Calculations on AlB2InSb4 in Cm with TPSS yield a density of states within about 0.2 eV of the Fermi level of 0.125 states/eV per atom.
Calculations on HfNZr in Cmmm (on the lattice of HfTiN) with vdW-DF-cx yield a density of states within about 0.2 eV of the Fermi level of 0.468 states/eV per atom.
With PBE+SOC, we obtain for Ge6O in P-31m (at 20 GPa) (remark: doubtful: the k-mesh, or the interpolation on it, may be too coarse) a density of states within about 0.2 eV of the Fermi level of 0.410 states/eV per atom.
Calculations on B2HfTa in P4/mmm (on the lattice of HfTaC2) with TPSS yield a density of states within about 0.2 eV of the Fermi level of 0.286 states/eV per atom and a mean Fermi velocity of 8.232 10⁵ m/s.
With GGA-PBEsol, we obtain for Co2PdPt in Pmmm (+1.5% biaxial strain in the (001) plane, other dimensions held) a density of states within about 0.2 eV of the Fermi level of 1.204 states/eV per atom, a mean Fermi velocity of 3.019 10⁵ m/s, a spin polarisation near the Fermi level of -69.24 %, a largest spin moment on one atom of 1.879 μB and a mean in-plane stress, positive in tension of 7.461 GPa.
With WC, we obtain for C38-type manganese aluminum germanide a density of states within about 0.2 eV of the Fermi level of 0.516 states/eV per atom, a spin polarisation near the Fermi level of -47.78 % and a largest spin moment on one atom of 1.752 μB. When it is measured, the ordered moment is 1.7 μB (Cu2Sb type, for Mn, M(I) site).
With GGA-PBE, we obtain for AuFLuP in R3m a density of states within about 0.2 eV of the Fermi level of 0.289 states/eV per atom and a mean Fermi velocity of 3.285 10⁵ m/s.
With DFT-LDA, we obtain for CoPd3 in P4/mmm (at 8 GPa) a density of states within about 0.2 eV of the Fermi level of 0.992 states/eV per atom, a mean Fermi velocity of 3.699 10⁵ m/s, a spin polarisation near the Fermi level of -43.21 % and a largest spin moment on one atom of 1.945 μB. Experiment gives CoPd3 (phase not stated) at ambient pressure an ordered moment of 2 μB (for Co, neutron diffraction).
With GGA-PBEsol, we obtain for Co3MoRh3Ti in P4mm (+1.6% biaxial strain in the (001) plane) a density of states within about 0.2 eV of the Fermi level of 0.861 states/eV per atom, an energy relative to the unstrained cell of 8.207 meV/atom and a mean in-plane stress, positive in tension of 6.302 GPa.
Calculations on perovskite AlCTi3 with r²SCAN+SOC yield a density of states within about 0.2 eV of the Fermi level of 0.576 states/eV per atom.
Calculations on GeSb2Te4 (GST-124) in R-3m with r²SCAN yield a density of states within about 0.2 eV of the Fermi level of 0.310 states/eV per atom.
With r²SCAN, we obtain for GaAlNAs in R3m (-0.75% biaxial strain in the (0001) plane) a density of states within about 0.2 eV of the Fermi level of 0.114 states/eV per atom, an energy relative to the unstrained cell of 1.183 meV/atom and a mean in-plane stress, positive in tension of -1.536 GPa.